First-principles data

bare (0001)-oriented cobalt surface, ordered monolayer of the alkyne C14H26 (R-C≡CH → RCC* + ½ H2, R = dodecyl), molecules packed at 4.76 per nm², 1 to a cell
functional: rev-vdW-DF2
remark: not checked against measurements; uncertain by about 0.2 μB
spin moment change Δm$_{s}$ of the FM slab on coating: -1.4 μB per molecule